DFT results

When Sc5Co4Zn (P4/mmm) is calculated with r²SCAN, the enthalpy of formation is -0.33 eV/atom.
When C7H9AgF4O4S2 (P-1) is calculated with r²SCAN+rVV10 shifted to the HSE06 gap, the n(0) is 1.68, the electronic dielectric constant is 2.83, the n(589 nm) is 1.71, the birefringence Δn at long wavelengths is 0.115, the Δn(589 nm) is 0.122 and the Abbe no. is 39.
We ran r²SCAN on Cs2AmO4 (I4/mmm) and found that its me* is 4.20 m_0.
We ran r²SCAN on CrFeRu2 (P4/mmm) and found that its net magnetic moment μ is 0.18 μB per atom.
We ran r²SCAN on Ca2RhVO6 (P21/c) and found that its elastic constant C46 is -7.2 GPa.
When C20H22O4 (C2) is calculated with r²SCAN+rVV10, the elastic constant C11 is 15.6 GPa, the elastic constant C12 is 8.1 GPa, the elastic constant C13 is 11.6 GPa, the elastic constant C22 is 20.9 GPa, the elastic constant C23 is 5.7 GPa and the elastic constant C33 is 19.6 GPa.
When La3Ni2Si7 (Cmmm) is calculated with r²SCAN, the ρ_calc is 5.43 g/cm3.
When Li3AtCl2 (Imm2) is calculated with r²SCAN shifted to the HSE06 gap + SOC, the refractive index na at 589 nm is 1.81, the index of refraction along b at a wavelength of 589 nm is 1.80 and the index of refraction for c-polarized light (589 nm) is 1.82.
When Pd7InAs2 (I4/mmm) is calculated with r²SCAN, the unscreened free-electron (Drude) plasma energy is 4.26 eV, the smallest principal Drude plasma energy ħω_p is 4.18 eV, the plasmonic figure of merit −ε′/ε″ at 633 nm is 0.46, the percentage of solar radiation absorbed by an opaque slab is 38 %, the visible light transmittance of a 10 nm film is 27 % and the hyperbolic window width is 0.00 eV.
We ran r²SCAN+rVV10 shifted to the HSE06 gap on PrH2Br (R-3m) (remark: 4f levels left out) and found that its calculated energy difference ΔE (absorption onset minus band gap) is 0.20 eV, its direct absorption edge (α = 10 μm⁻¹) is 2.74 eV, its coefficient of direct absorption for 589 nm light is 0.00 per μm and its ideal solar cell efficiency η (thickness L = 0.5 μm, direct absorption) is 7.5 %.
We ran r²SCAN+rVV10 shifted to the HSE06 gap on Tl3La2ScS6 (C2/m) and found that its n(0) is 2.62, its electronic dielectric constant is 6.85, its n(589 nm) is 2.83, its birefringence Δn at long wavelengths is 0.059, its Δn(589 nm) is 0.091 and its direct absorption edge (α = 1 μm⁻¹) is 2.93 eV.
We ran r²SCAN on NbNi2Al5 (I4/mmm) and found that its average volume per atom is 13.8 A^3/atom.
When BaNbV2O8 (C2/m) is calculated with r²SCAN+U, the average volume per atom is 16.1 A^3/atom.
When SrAu10Al2 (Fmmm) is calculated with r²SCAN, the reflectivity (450 nm) is 65 %, the reflectivity (550 nm) is 73 %, the reflectivity (633 nm) is 74 % and the reflectivity (650 nm) is 73 %.
We ran r²SCAN on Cr2Zn9Ga3 (P-3m1) and found that its Cr 3d contribution to N(EF) in states per eV per Cr atom is 1.19, its Zn 3d contribution to N(EF) in states per eV per Zn atom is 0.010, its Ga 4s contribution to N(EF) in states per eV per Ga atom is 0.044 and its Ga 4p contribution to N(EF) in states per eV per Ga atom is 0.36.
We ran HSE on Pt3Ga5Si (C2/c) and found that its calculated Eg is 0.00 eV.